Simulation summary

Q: What does PBEsol give for a Se-on-O substitution (SeO) in rock-salt magnesia (charge-neutral)?
A: The Se self-force constant (same in all directions) is 22.2 eV/Å².

Q: What does PBEsol give for a substitutional Se atom (SeSi) in diamond cubic silicon (q = +1, spin S = 1/2) (remark: from a small supercell, whose images affect the defect strongly)?
A: The minimum principal value of the onsite force-constant tensor Φii of the selenium atom is 6.7 eV/Å², the intermediate principal on-site spring constant k_mid of selenium is 6.7 eV/Å² and the on-site force constant of Se along the stiffest direction is 7.3 eV/Å².

Q: What does r2SCAN give for a Se-on-O substitution (SeO) in alpha-aluminum oxide (R-3c) (charge-neutral)?
A: The minimum principal value of the onsite force-constant tensor Φii of the selenium atom is 13.5 eV/Å², the intermediate principal on-site spring constant k_mid of selenium is 32.2 eV/Å² and the on-site force constant of Se along the stiffest direction is 44.2 eV/Å².

Task: estimate the PBEsol result for Se on O's site in bixbyite In2O3 (Ia-3) (neutral).
Answer: minimum principal value of the onsite force-constant tensor Φii of the selenium atom 7.8 eV/Å², intermediate principal on-site spring constant k_mid of selenium 10.7 eV/Å² and on-site force constant of Se along the stiffest direction 23.1 eV/Å²